## non-crystalline In–Ga–Zn oxide with [In]:[Ga]:[Zn] = 4:1:1, nearest metal to an H on metal at an O vacancy holding one H (charge +1)
r²SCAN ΔSCF results
remark: not checked against measurements; a learned potential made the glass
Ga 2p XPS BE shift variability between sites where the probed atom is Ga (1 SD, n = 6): 0.21 eV

## amorphous Ga-Zn oxide (Ga:Zn = 2:1), O atom (of a hydroxyl; neighbours Ga at 1.84 Å (which has 4 O), Zn at 2.00 Å (4 O); H at 0.973 Å; 0.97 Å from the defect) at interstitial H (charge +1; as a hydroxyl; nearest metals Ga at 2.5 Å, Zn at 2.6 Å, Ga at 3.2 Å, Zn at 3.3 Å and Ga at 3.3 Å)
r²SCAN with half a core hole results
remark: such values missed their lab check; a learned potential made the glass; includes a lasting rearrangement of the glass
O K-edge XANES onset shift (same atom, with defect minus without): 1.33 eV
O K-edge XAS centroid shift vs. the same atom in the defect-free structure: 1.21 eV

## clean (0001) surface of β-Si3N4, N atom (bonded to 2 C and Sn; N-C 1.44 Å, N-Sn 2.04 Å) of intact adsorbed Sn(NMe2)4, 0.67 nm⁻² coverage
PBEsol ΔSCF on r²SCAN+rVV10 geometries results
remark: its lab check passed, but had no case like this; the surface is metastable, as it has a lower form
N 1s binding energy (referenced to the vacuum level of the adsorbate-free surface, calibrated to one measured line): 404.15 eV
N 1s binding energy shift relative to the substrate peak: 1.34 eV

## amorphous Ga-Zn oxide (Ga:Zn = 1:2), O atom (bonded to 2 Ga and 1 Zn; 2.80 Å from the defect) at an O vacancy (charge 0; the missing O was bonded to 3 Ga and 1 Zn; nearest metals Ga at 1.6 Å, Ga at 1.7 Å, Ga at 2.1 Å, Zn at 2.4 Å and Ga at 3.1 Å)
r²SCAN results
remark: such values missed their lab check; a learned potential made the glass
¹⁷O quadrupole coupling C_Q (eQV_zz/h): 4.92 MHz
electric-field-gradient (EFG) asymmetry η: 0.40

## Sc at the Σ11 (332)[1-10] symmetric tilt grain boundary in bcc Mo, substituting for Mo 1.9 Å from the boundary plane, one solute atom per 0.93 nm²
r²SCAN results
remark: this method missed its lab check
segregation energy relative to a substitutional site in bulk Mo (negative = favorable segregation): 0.52 eV

## orthorhombic Ca5Zr4O13 [Cmc2_1, orthorhombic]
HSE06 on r²SCAN+rVV10 geometries results
calculated energy gap: 5.72 eV

## reaction TiO(CH3CH(CH3)O)3* → Ti(CH3CH(CH3)O)3* + O* on N/Ti-terminated TiN(100)
rev-vdW-DF2 results
Ti-O bond length in the transition state (breaking bond): 3.40 Å
rigid-slab imaginary frequency at the first-order saddle point, given as a positive number: 29 cm⁻¹
net QTAIM charge on the adsorbate in the transition state: -1.02 e
zero-point energy correction to the forward activation energy: -0.01 eV

## wurtzite AlN, Li atom occupying an Al lattice site paired with a Ga atom occupying an Al lattice site, spin-1/2 center with charge -1, near-Cs symmetry
HSE results
total spin-up minus spin-down population of the Al atoms: 0.00 electrons
total spin-up minus spin-down population of the Ga atoms: -0.01 electrons
total spin-up minus spin-down population of the Li atoms: 0.02 electrons
total spin-up minus spin-down population of the N atoms: 0.99 electrons